Calculated properties

r²SCAN+U predicts that Na4 Ni1 O6 Te1 (No. 2) has a nearest-neighbour Te–O distance of 1.90 Å, a nearest-neighbour Ni–O distance of 2.10 Å and a nearest-neighbour Na–O distance of 2.24 Å.
r²SCAN+U predicts that Cl6 Ga1 Tl1 U1 (No. 163) has a nearest-neighbour U–Cl distance of 2.64 Å, a nearest-neighbour Ga–Cl distance of 2.99 Å and a nearest-neighbour Tl–Cl distance of 3.23 Å.
r²SCAN+rVV10 predicts that Fr2AuI7 (I4/mmm) has a nearest-neighbour Au–I distance of 2.67 Å, a shortest I–I bond length of 2.91 Å and a nearest-neighbour Fr–I distance of 4.32 Å.
r2SCAN gives Ca2 Ni3 Ru1 Si4 (No. 115) a nearest-neighbour Ni–Si distance of 2.33 Å, a nearest-neighbour Ru–Si distance of 2.35 Å and a nearest-neighbour Ca–Ni distance of 3.02 Å.
r2SCAN predicts that La12Co6In (Im-3) has a shortest Co–Co bond length of 2.26 Å, a nearest-neighbour La–Co distance of 2.80 Å and a nearest-neighbour La–In distance of 3.72 Å.
r2SCAN predicts that Al1 B4 Ta1 (No. 71) has a shortest B–B bond length of 1.71 Å, a nearest-neighbour Al–B distance of 2.40 Å and a nearest-neighbour Ta–B distance of 2.41 Å.
r2SCAN gives Ba2 Nb1 O6 Sr1 (No. 12) a nearest-neighbour Nb–O distance of 1.99 Å, a nearest-neighbour Sr–O distance of 2.44 Å and a nearest-neighbour Ba–O distance of 2.68 Å.
r2SCAN predicts that HgGeTeO6 (P312) has a nearest-neighbour Ge–O distance of 1.90 Å, a nearest-neighbour Te–O distance of 1.93 Å and a nearest-neighbour Hg–O distance of 2.39 Å.
r2SCAN predicts that Au1 Ga1 La4 N1 (No. 63) has a nearest-neighbour La–N distance of 2.51 Å, a nearest-neighbour La–Au distance of 2.88 Å and a nearest-neighbour La–Ga distance of 3.04 Å.
r²SCAN+rVV10 gives FrNaCl2 (P4/nmm) a nearest-neighbour Na–Cl distance of 2.62 Å and a nearest-neighbour Fr–Cl distance of 3.45 Å.
r2SCAN gives Al4 Y3 (No. 63) a shortest Al–Al bond length of 2.62 Å and a nearest-neighbour Y–Al distance of 3.08 Å.
r²SCAN+U gives Ca2 K2 Np1 O6 (No. 12) a nearest-neighbour Np–O distance of 2.07 Å, a nearest-neighbour Ca–O distance of 2.33 Å and a nearest-neighbour K–O distance of 2.76 Å.